Calculated properties

formula  symmetry  method  result
Sc$_{2}$TiInC  P4/mmm, No. 123  DFT (r2SCAN)  formation energy from the elements -0.7 eV/atom
C$_{18}$H$_{12}$N$_{2}$O$_{4}$  P$\bar{1}$, No. 2  hybrid DFT (HSE06)  calculated VBM–CBM gap 4.2 eV
Zr4NbRu5  P4/mmm  DFT (r2SCAN)  g(E$_{F}$) 0.40 per eV per atom
Y3MnS6  Cmc21  r2SCAN shifted to the HSE06 gap  calculated absorption edge offset above E$_{g}$ 0.04 eV; direct absorption edge (α = 10 μm⁻¹) 1.43 eV; direct absorption coefficient at 589 nm 12 per μm; maximum theoretical PV efficiency for a 0.5-micrometer-thick absorber (direct absorption only) 24.7 %
MoRu$_{7}$  P$\bar{6}$m2, No. 187  DFT (r2SCAN)  average volume per atom 14 Å³/atom
o-phosphorus pentoxide  -  DFT (r2SCAN)  electron effective mass m$_{n}$* (density of states) 0.55 m0; effective DOS N$_{c}$ (T = 300 K) 1e+19 cm⁻³; energy separation to the next conduction band 1.61 eV; valence-band hole effective mass 9.7 m0; hole density-of-states effective mass 9.2 m0; effective valence band density of states (300 K) 7.1e+20 cm⁻³
Cs2Rb3UO6  C2/m  DFT (r2SCAN)  average volume per atom 22 Å³/atom
CaLa7Mn8O24  Pm-3m  hybrid DFT (HSE06)  calculated VBM–CBM gap 0.0 eV